Simulation summary

When the reaction Cl* + H* → HCl(g) (recombinative desorption) with one atom from each of two neighbouring top atoms that aren't dimerised (GeH-Cl and GeH-H) on 2×1-reconstructed Si(001), otherwise H-terminated (slab model with a 2.36 nm² lateral cell) is calculated with r²SCAN+rVV10 (remark: the surface rearranged as it relaxed), the ZPVE correction to the activation barrier is -0.09 eV and the ZPE correction to the reaction energy, with separated products as the final state is -0.06 eV.

When the etch step (*O)3SnF + H2O(g) → (*O)2SnF(OH)···*OH (H2O adding across the Sn-O back bond; Sn in place of the reacting Si atom) on (101) surface of α-cristobalite SiO2 with a single-silanol density of 4.9 nm⁻² (simulation box with 1.63 nm² in-plane area) is calculated with r²SCAN+rVV10, the zero-point energy correction to the barrier relative to the adsorbed reactant is -0.12 eV, the transition-state ZPVE relative to that of the separated reactants is 0.00 eV, the ΔZPE_ads (before reaction) is 0.13 eV and the ΔZPE of reaction, from isolated reactants to product is 0.10 eV.